Calculated properties

- Ga3Al3PN5 [P1, no. 1]: SevenNet-l3i5 (machine-learned potential) V/N 12.4 Å³/atom